DFT results

crystal & system & functional & remark & standard deviation of per-atom P 2p shifts in the initial-state approximation [eV] \\
\hline
Al2O3/In-terminated InP(001) & mean line of the regular P atoms inside the InP in a stack & PBEsol on HSE06 geometries & one small model of the interface & 0.04 \\